Computed values

monoclinic zirconium dioxide (P2<sub>1</sub>/c), Te-for-O substitution (Te<sub>O</sub>), charge +2, on the O site with 3 Zr at 2.05 to 2.16 Å, atom: Zr with 6 O at 2.03 to 2.29 Å and 1 Te at 2.63 Å, 2.5 Å from the defect / PBEsol ΔSCF on r2SCAN geometries (remark: such values missed their lab check, which had only other elements; less sure, as charge may have moved towards the hole) / ΔE<sub>B</sub>(Zr 3d) relative to the perfect crystal: -0.26 eV